[r²SCAN+rVV10] (101̄0)-oriented CoAlF₆ surface (space group R3̄), 7.2 Å thick film: electron affinity = 8.44 eV
[LDA] (110)-oriented chalcopyrite AgGaS₂ surface (space group I4̄2d), 12.0 Å thick film: electron affinity = 4.65 eV
[HSE06] cotunnite (PbCl2) (space group Pnma), (110) surface, 3.6 Å film: electron affinity = 2.85 eV
[HISS] (010)-oriented K₂CdO₂ surface (space group Pbcn), 6.1 Å thick film (remark: doubtful: the cells may differ in a second way, such as a distortion that only some of them made, so their differences needn't come from the stated change): electron affinity = 1.55 eV
[r2SCAN] ScSe2, neutral Se vacancy (4-fold site) in a sheet, 36-atom cell: electron affinity = 4.36 eV
[r²SCAN+rVV10] (110)-oriented rocksalt PbPo surface, 11.6 Å thick film: electron affinity = 4.36 eV
[HISS+SOC] Ca2CdAsBi (space group Cmc21), (100) surface, 6.7 Å film: electron affinity = 3.64 eV
[r2SCAN] bromargyrite (AgBr), (001) face, 14.2 Å thick film: electron affinity = 4.25 eV [experimental value: AgBr (Fm-3m): electron affinity = 3.5 eV]
[PBEsol+D3] Li2O (space group Pnma), (010) surface, 6.2 Å film: electron affinity = 1.24 eV
[optPBE-vdW] (100)-oriented Ga₄P₃Sb surface (space group I4̄2m), 14.0 Å thick film: electron affinity = 4.57 eV
[r2SCAN] (112̄0)-oriented Sn₂Ge₃Se₂Te₃ surface (space group R3m), 4.2 Å thick film: electron affinity = 3.89 eV
[HSE12] Rb₂HfCl₆, (101̄1)-cut slab, parent-cubic {111} orientation, thickness of about 12 Å, with replacement of the outermost rubidium by cesium: electron affinity = 1.90 eV